Simulation summary

Compound & Theory & Remark & ΔE of reaction with adsorbates at infinite separation [eV] \\
\hline
the reaction Al(CH3)3F* → Al(CH3)2F* + CH3* on Pt(111) & RPBE//rev-vdW-DF2 & this method puts whole depositions too far uphill; a bond is so stretched that an adsorbate may be little more than its pieces & -0.76 \\